HfGeSe$_{3}$S, two-dimensional crystal / LDA (remark: doubtful: it includes the strain energy of another functional's geometry) / mixing energy relative to isostructural Ge$_{2}$Se$_{3}$S and Hf$_{2}$Se$_{3}$S sheets 72.36 meV per atom